Simulation summary

GGA-PBEsol gives IrCu2Al [R3m] a DOS near E$_F$ (about ±0.2 eV) of 0.450 states/eV per atom.

DFT-LDA predicts that Sb$_3$InS$_3$Se$_3$ [R3m] has a cell volume per atom of 23.8 Å³/atom.

MACE-MPA-0 (machine-learned potential) predicts that CsW$_2$O$_6$ [Fd-3m] (+2% biaxial strain in the (001) plane) has a strain energy of 7.639 meV/atom and a mean biaxial stress (tension positive) of 3.694 GPa.

PBE+U gives GdAgZrO$_4$ [Pbcm] a cell volume per atom of 15.5 Å³/atom.

PW91 predicts that ordered TiGe$_{0.5}$Si$_{1.5}$ [Amm2] has a theoretical VBM–CBM gap of 0.00 eV.

r²SCAN gives ScGe2SbS5 [P3m1] a theoretical minimum vertical band gap of 0.916 eV.

When Fe (Im-3m) is measured, the ordered moment is 2.2 μB (for Fe, polarized neutron diffraction). GGA-PBE gives bcc elemental iron [Im-3m] a DOS near E$_F$ (about ±0.2 eV) of 0.969 states/eV per atom, an average v$_F$ of 3.975 10⁵ m/s, a spin polarization near E$_F$ of 46.42 % and a largest on-site spin moment of 2.166 μB.

SCAN gives PtNiAl$_2$ [P2$_1$] (+1.6% biaxial strain in the (010) plane) (remark: doubtful) a DOS near E$_F$ (about ±0.2 eV) of 0.197 states/eV per atom.